First-principles data

La₄Rh₄InGa (C2/m)
functional: DFT-PBEsol
formation energy from the elements: -0.73 eV atom⁻¹

Rh3Co4Ni (Pmm2)
functional: mBEEF
magnetic moment: 1.30 μB per atom

YIr2In (P63/mmc), +1.5% uniaxial strain along [1-100]
functional: DFT-r2SCAN
ΔE vs. the undeformed cell: 1.684 meV/atom
uniaxial tensile stress (negative in compression): 1.728 GPa

Sr₄Tl₂Ge₂BiAs (Pm)
functional: DFT-PBEsol
mean distance between the thallium site and the 3 closest atoms: 2.832 angstrom

Hf₈Co (I4/mmm)
functional: PET-OMat-S (machine-learned potential)
lowest q = 0 optical phonon frequency ν_opt (minus sign if imaginary): -46.28 cm^-1

C₆H₁₂N₂O₈ (P1̄), at 6 GPa
functional: r²SCAN+D3(BJ)
remark: doubtful
effective mass of electrons: 2.69 m_0

Ir8Cu (I4/mmm)
functional: DFT-r2SCAN
C33: 556.6 GPa
C44: 205.1 GPa
ν_VRH: 0.275
polycrystalline longitudinal elastic wave velocity vl: 5.253 km s⁻¹
transverse sound velocity vt of the polycrystalline aggregate: 2.925 km s⁻¹
Debye temperature ΘD from the average sound velocity: 402.2 K

CdGa₂O₄ (P4̄2m)
functional: DFT-HSE06
formation energy from the elements: -1.66 eV atom⁻¹
experiment: CdGa2O4 (Fd-3m): formation enthalpy = -1355 kJ/mol (298 K)

Au2Ag4Sn3 (P-1)
functional: PET-OMAD-S (machine-learned potential)
Voigt–Reuss–Hill shear modulus: 16.74 GPa
Young's modulus (Voigt–Reuss–Hill average): 47.04 GPa
ν_VRH: 0.405
polycrystalline longitudinal elastic wave velocity vl: 3.070 km s⁻¹
transverse sound velocity vt of the polycrystalline aggregate: 1.228 km s⁻¹
Debye temperature ΘD from the average sound velocity: 153.5 K

TiIn₂AlO₆ (R3)
functional: r²SCAN-L
calculated energy band gap: 0.00 eV

Hf₂ZrGe₂ (P4/mbm), cell parameters taken from Hf₂VGe₂
functional: r²SCAN+SOC
calculated energy band gap: 0.00 eV

Ti₃Ru₄Ni₂Al₃ (P3̄m1), P3̄m1 site ordering, fraction of unlike pairs = 67%
functional: DFT (LDA)
electronic density of states near the Fermi level (within about 0.4 eV): 0.494 states/eV per atom

Co₄PtAl₃ (P4mm)
functional: DFT-PBEsol
formation energy from the elements: -0.31 eV atom⁻¹

TaCu₃ (Pmmn)
functional: EAM (force field)
remark: doubtful: it relaxed to a cell whose proportions differ from the given one's by over 8%
volume: 12.6 Å^3/atom

TaW5Mo (Fmm2)
functional: GAM
remark: doubtful: it includes the strain energy of another functional's geometry
formation energy from the elements: -0.02 eV atom⁻¹

Hf₂TeOH₂Br₂ (Pm)
functional: r²SCAN+D3(BJ)
volume: 19.2 Å^3/atom

Ba2CaSe2F2 (P-4m2)
functional: MS0
remark: doubtful
directionally averaged hole effective mass (harmonic mean): 1.213 m_0

SnGeSe₂ (C2/m), under uniaxial strain of +1% in the [0001] direction
functional: PET-MAD-S 1.6 (machine-learned potential)
volume: 25.0 Å^3/atom

BaAl₂Ga₂O₇ (P6₃/m), at 6 GPa
functional: DFT-HSE06
calculated energy band gap: 6.07 eV

LiNaAl2Se4 (I-42m)
functional: PET-MAD-S 1.6 (machine-learned potential)
formation energy from the elements: -1.20 eV atom⁻¹

TaNbN₂ (Pmma)
functional: DFT-PBEsol
formation energy from the elements: -1.29 eV atom⁻¹

BaCu2BiSb (Pmmn)
functional: DFT-PBEsol
volume: 23.7 Å^3/atom

MnRhCoAl (P-42m)
functional: DFT-HSE06
calculated energy band gap: 0.00 eV

AgCuF₆ (P312)
functional: DFT-r2SCAN
calculated energy band gap: 0.00 eV